Simulation summary

Crystal  Case  Method  Remark  Result
Ti(NH₃)Cl₃ adsorbed on the N/Ti-terminated TiN(100) surface  -  rev-vdW-DF2  -  minimum adsorbate–surface Ti–N distance 1.94 Å; shortest adsorbate-surface Ti-Ti bond length 2.98 Å; minimum adsorbate–surface Cl–Ti distance 2.52 Å; longest Ti-Cl bond length in the adsorbate 2.38 Å; length of the Ti–N bond in the adsorbed state 2.33 Å; longest N-H bond length in the adsorbate 1.04 Å
Ti(NMe2)4 adsorbed on bare cubic TaN(100), distorted  coverage 0.65 per nm², intact  vdW-DF2  partly dissociated, with a bond stretched by over 18%; the thin slab distorts; the surface is metastable, as it has a lower form  shortest Ti-N bond length between adsorbate and surface 2.01 Å